Simulation summary

PBEsol+DMFT run on Nb (Fd-3m) finished: largest long-lived d-shell local moment in the paramagnetic state = 0.108 Bohr magnetons, largest instantaneous d-shell magnetic moment = 1.770 Bohr magnetons, m*/m_band = 1.109
r²SCAN run on reidite-type HfSiO4 finished: density ρ = 7.712 g/cm^3, nearest-neighbor distance averaged over all atoms = 1.730 Å, cell parameter a = 4.720 Å, length of lattice vector c = 10.46 Å, mean Si-site bond distance (CN = 4) = 1.649 Å; vs experiment: density = 7.76 g/cm³ (scheelite type), a = 4.719, c = 10.433 Å (scheelite type)